Simulation summary

According to GGA-PBEsol, In replacing Si (site 1 of 7) in SnSi7 (P3m1) (on 1 of 28 sublattice sites) has an average DOS within approximately ±0.4 eV of the Fermi level of 0.118 states/eV per atom.
At the DFT-LDA level, Sc at a substitutional site (11-fold site) in Ti (P6/mmm) (11.1% Sc-doped) shows an average DOS within approximately ±0.4 eV of the Fermi level of 1.121 states/eV per atom.
According to r2SCAN meta-GGA, a neutral F interstitial defect in Si4C3Ge (P-4m2) (32-atom supercell) has an average DOS within approximately ±0.4 eV of the Fermi level of 0.135 states/eV per atom.
At the r2SCAN+rVV10 level, a neutral W-site vacancy in WVS2Se2 (P3m1) (24-atom supercell) shows an average DOS within approximately ±0.4 eV of the Fermi level of 0.402 states/eV per atom, a near-EF spin polarization of -14.44 %, a net spin magnetic moment per cell of 3.579 μ_B and a maximum site-projected spin moment of 0.866 μ_B.
At the revPBE level, NiRu2Al3 (P-3m1) shows an average DOS within approximately ±0.4 eV of the Fermi level of 0.265 states/eV per atom.
According to revTPSS, ScTe (P63/mmc) has an average DOS within approximately ±0.4 eV of the Fermi level of 0.612 states/eV per atom.
According to PBEsol+U, hexagonal Cr2N has an average DOS within approximately ±0.4 eV of the Fermi level of 1.005 states/eV per atom.
At the DFT-LDA level, Zr2N (P42/mnm) shows an average DOS within approximately ±0.4 eV of the Fermi level of 0.522 states/eV per atom.
According to AM05, Zr4Nb2CN5 (P3m1) (distant pair) has an average DOS within approximately ±0.4 eV of the Fermi level of 0.320 states/eV per atom.
At the GGA-PBEsol level, Ag replacing Pd in Pd2Si (Fm-3m) (on 1 of 16 sublattice sites) (remark: doubtful: the average over energy may be far from the value at the Fermi level itself, and can even change the other way) shows an average DOS within approximately ±0.4 eV of the Fermi level of 0.470 states/eV per atom.
According to GGA-PBE, Al replacing C (site 1 of 3) in C3GeSi6 (Cm) (on 1 of 9 sublattice sites) has an average DOS within approximately ±0.4 eV of the Fermi level of 0.152 states/eV per atom.
At the r2SCAN+SOC level, a neutral Si-site vacancy (next to 2 Ge, 3 Si and 5 W) in W2MoGe2Si4 (Cm) (27-atom supercell) shows an average DOS within approximately ±0.4 eV of the Fermi level of 0.328 states/eV per atom.
At the GGA-PBEsol level, CoPtSi2 (Pmc21) shows an average DOS within approximately ±0.4 eV of the Fermi level of 0.268 states/eV per atom.
At the BLYP level, a neutral Lu-site vacancy in LuCu5 (I-4m2) ((001)-oriented, in-plane biaxial strain of -2%, supercell size 24 atoms) shows an average DOS within approximately ±0.4 eV of the Fermi level of 0.423 states/eV per atom.
At the optB88-vdW level, TiBiAl2O6 (R3) shows an average DOS within approximately ±0.4 eV of the Fermi level of 0.353 states/eV per atom, a near-EF spin polarization of 94.67 % and a maximum site-projected spin moment of 0.828 μ_B.
At the GGA-PBEsol level, P replacing N in Ti2CN (R-3m) (on 1 of 7 sublattice sites) shows an average DOS within approximately ±0.4 eV of the Fermi level of 0.322 states/eV per atom.
According to GFN1-xTB (tight binding), a neutral Si vacancy (site 3 of 7) in Si7C (Cm) (32-atom cell) has an average DOS within approximately ±0.4 eV of the Fermi level of 0.268 states/eV per atom.
According to revPBE, the (100) surface of PtIrSi2 (Pmn21) (7.1 Å film) has an average DOS within approximately ±0.4 eV of the Fermi level of 0.435 states/eV per atom.
At the GGA-PBEsol level, a neutral Ga vacancy in In2GaSb3 (P3m1) (under +2% of biaxial strain in the (0001) plane ({111} on the underlying cubic axes), 24-atom cell) (remark: doubtful) shows an average DOS within approximately ±0.4 eV of the Fermi level of 0.305 states/eV per atom.
At the GGA-PBEsol level, Co5Cu (Cm) shows an average DOS within approximately ±0.4 eV of the Fermi level of 1.014 states/eV per atom, a near-EF spin polarization of -64.12 % and a maximum site-projected spin moment of 1.693 μ_B.
At the r2SCAN meta-GGA level, a neutral Si-site vacancy (site 7 of 8) in HfTi2NbSi8 (Pm) (24-atom supercell) shows an average DOS within approximately ±0.4 eV of the Fermi level of 0.296 states/eV per atom.
According to r2SCAN meta-GGA, Ga replacing Al in Ni12Al2BiSb (Fmm2) (on 1 of 4 sublattice sites) has an average DOS within approximately ±0.4 eV of the Fermi level of 0.785 states/eV per atom.
According to r2SCAN meta-GGA, Li4CuFeCl8 (C2/m) has an average DOS within approximately ±0.4 eV of the Fermi level of 0.142 states/eV per atom, a near-EF spin polarization of -86.62 % and a maximum site-projected spin moment of 3.745 μ_B.
According to AM05, a neutral Si antisite on the Tc site in ThTc2Si2 (I4/mmm) (25-atom supercell, +1.6% in-plane biaxial strain, (001)-oriented in the ordered crystal's frame) has an average DOS within approximately ±0.4 eV of the Fermi level of 0.765 states/eV per atom.
According to PBE+D4, Al replacing Si (5-fold site) in SrHg2Si2 (Imm2) (ε_biaxial = -1.2%, strain plane (001) in the ordered-cell basis, Al doping level 25%) has an average DOS within approximately ±0.4 eV of the Fermi level of 0.303 states/eV per atom.
According to SCAN, Co replacing Ni (next to 8 Fe, 3 Ni and 1 Pt) in Fe5PtNi4 (Pmmm) (25% Co-doped) has an average DOS within approximately ±0.4 eV of the Fermi level of 0.667 states/eV per atom, a near-EF spin polarization of -56.97 %, a net spin magnetic moment per cell of 18.84 μ_B and a maximum site-projected spin moment of 3.065 μ_B.
At the GGA-PBEsol level, PtTe2 (P-3m1) (remark: doubtful) shows an average DOS within approximately ±0.4 eV of the Fermi level of 0.381 states/eV per atom.
According to GGA-PBEsol, LiAgNb2Te6 (C2/m) has an average DOS within approximately ±0.4 eV of the Fermi level of 0.278 states/eV per atom.
At the r2SCAN meta-GGA level, a neutral Si-on-W antisite in tetragonal WSi2 (I4/mmm) (27-atom cell) shows an average DOS within approximately ±0.4 eV of the Fermi level of 0.198 states/eV per atom.
At the DFT-LDA level, AlB2-type YB2 (at a (0001) biaxial strain of -1%) shows an average DOS within approximately ±0.4 eV of the Fermi level of 0.364 states/eV per atom.
According to r2SCAN+D4, a neutral Al-site vacancy (next to 8 Al and 4 Cu) in Al2Cu (Pmmm) (36-atom supercell) has an average DOS within approximately ±0.4 eV of the Fermi level of 0.319 states/eV per atom.
At the GGA-PBE level, Fe (I4/mmm) (under +3% of biaxial strain in the (001) plane) shows an average DOS within approximately ±0.4 eV of the Fermi level of 0.974 states/eV per atom, a near-EF spin polarization of 22.93 % and a maximum site-projected spin moment of 2.235 μ_B. Experimentally, unstrained Fe (fcc, Fm-3m) has an ordered moment of 0.7 μB (for Fe, metastable fcc phase).